DFT results

We ran PW91 on a (111)-oriented surface of L12 PdPt$_{3}$ (11.4 Å film) and found that its workfunction is 5.61 eV.